Simulation summary

formula, symmetry, case, method, work function φ [eV]
(100)-oriented CaPtGe surface, No. 44, 10.8 Å thin film, r2SCAN+rVV10, 3.68
Tl2HgSiTe4, I-42m, "(001) surface, 10.5 Å film", LDA, 5.05
NiAu2Zn, P4mm, "(110) surface, 6.0 Å film", SG4, 4.85
(100)-oriented Y₂Rh₂Au surface, No. 127, 3.6 Å thin film, TM, 3.38
LaIrAl₃, -, "(100)-oriented film, t ≈ 9 Å, outermost Al atoms replaced with Ga", HISS+SOC, 3.88
SrZnRhSn2, P4/nmm, "(100) surface, 9.1 Å film", OFR2, 3.77
(111)-oriented Cu₂P surface, No. 225, 6.2 Å thin film, r²SCAN, 5.12
(110)-oriented FeCoNi₄ surface, No. 25, 8.0 Å thin film, HISS, 4.26
(010)-oriented ZrMoN₂ surface, No. 62, 7.6 Å thin film, r2SCAN+SOC, 3.75
(110)-oriented Zr₂MoRh surface, No. 225, 4.6 Å thin film, PBEsol, 4.16
(101̄0)-oriented Ca₂Pd₄InSn surface, No. 164, 3.9 Å thin film, r2SCAN+SOC, 3.35
(100)-oriented Ba₂Sr₃Pd surface, No. 71, 6.6 Å thin film, r2SCAN+SOC, 2.46